{"formula": "W at the Σ13 (431)[-111] symmetric tilt grain boundary in fcc Cu", "case": "substituting for Cu, 1.02 solute atoms per nm²", "xc": "DFT (r2SCAN)", "shortest W-Cu distance [Å]": 2.54, "Bader charge of the W solute [e]": 0.62, "expansion normal to the boundary, relative to the clean one [Å]": 0.02}